Within HSE, tetragonal Sr3AsFBr2 in P4/mmm, #123 is found to have a calculated Eg^dir of 2.352 eV, a direction-averaged hole mass mh (harmonic mean) of 0.430 mₑ, a G_Hill of 21.42 GPa, an E_VRH of 52.73 GPa, a single-crystal elastic constant C11 of 80.72 GPa and a single-crystal elastic constant C12 of 12.73 GPa.

Within M08-SO, triclinic LaSeO3F in P-1, #2 (uniaxially strained by -3% along [001]) is found to have a calculated Eg^dir of 8.710 eV.

Within DSH, rhombohedral carbonyl sulfide (COS) in R3m, #160 is found to have a calculated Eg^dir of 8.817 eV.

Within r2SCAN+D4, zinc silicate-III (sheared by +1.5% between the [001] and [010] axes) is found to have a calculated Eg^dir of 3.403 eV. Experimentally, unstrained Zn2SiO4 (willemite, R-3) has a band gap of 5.4 eV.

Within BLYP+D3, cubic dicalcium stannide in Fm-3m, #225 is found to have a calculated Eg^dir of 1.298 eV. In experiments on Ca2Sn (Pnma), the band gap is 0.9 eV (298 K).

rhombohedral GaB3N3P in R3m, #160 was studied in HSE, where its calculated Eg^dir equals 2.167 eV.

Within WC, c-Zr3N4 in I-43d is found to have a calculated Eg^dir of 0.629 eV. As measured, it has a band gap of 1.6 eV (cubic (c-Zr3N4)).

monoclinic Li2ZnSnSeTe3 in Cm, #8 was studied in vdW-DF2, where its calculated Eg^dir equals 0.233 eV.